First-principles data

| crystal | symmetry | method | result |
|---|---|---|---|
| HfVNi₆ | P6̄m2, hexagonal | DFT-PBEsol | formation energy -0.36 eV per atom |
| ScInAl4N6 | Cm | PET-MAD-S 1.6 (machine-learned potential) | shear modulus (Hill average) 96.04 GPa; Young's modulus (Hill average) 244.7 GPa |